an adlayer of OH on Si-terminated hexagonal MoSi2(10-11), 1.07 nm² cell by rev-vdW-DF2 (remark: the surface itself rearranges; at best metastable in rev-vdW-DF2) -> Φ at 16.9 adsorbates per nm² 3.55 eV, mean Bader charge per adsorbate at 16.9 per nm² -0.81 e